InAuNiSn (space group P3m1) was studied in vdW-DF2 (remark: doubtful: it includes the strain energy of another functional's geometry), where its E_f equals 0.1 eV/atom. Within LDA, KRbSn2O3 (space group R-3m) is found to have an E_f of -1.6 eV/atom. YLuCl₆ (space group C2) was studied in PET-OMAD-S+D3(BJ) (machine-learned potential), where its E_f equals -2.2 eV/atom. A sheet of delta-GaSe (space group P63mc) (1 layer) was studied in r²SCAN+rVV10 (remark: doubtful: it includes the strain energy of another functional's geometry), where its E_f equals -0.6 eV/atom. Within r2SCAN, tellurite (TeO₂) (remark: doubtful: it includes the strain energy of another functional's geometry) is found to have an E_f of -1.1 eV/atom. In experiments on TeO2 (Pbca), the formation enthalpy is -77.1 kcal/mol, or -1.11 eV/atom (tellurite). PdSeS (space group P2₁/c) was studied in LDA (remark: doubtful: it includes the strain energy of another functional's geometry), where its E_f equals -0.3 eV/atom. La₂Y₂ScAl₃O₁₂ (space group P4̄) was studied in MACE-MPA-0+D3(BJ) (machine-learned potential), where its E_f equals -3.6 eV/atom. A freestanding sheet of W₄SeTe₇ (space group Pm) (1 layer) was studied in LDA (remark: doubtful: it includes the strain energy of another functional's geometry), where its E_f equals 0.0 eV/atom.